| Compound | Space group | System | Method | Remark | Substitution energy [eV] |
|---|---|---|---|---|---|
| orthorhombic KLi2As | Pmmn | Zn_Li center, 1 in 32 | LDA | doubtful: it includes the strain energy of another functional's geometry | 1.40 |